PBE gives hexagonal TbMn₆Sn₆ (P6/mmm, #191) a formation energy from the elements of -0.12 eV atom⁻¹.
r2SCAN gives trigonal W₂SSe₃ (P3m1, #156) (remark: doubtful: it includes the strain energy of another functional's geometry) a formation energy from the elements of -0.65 eV atom⁻¹.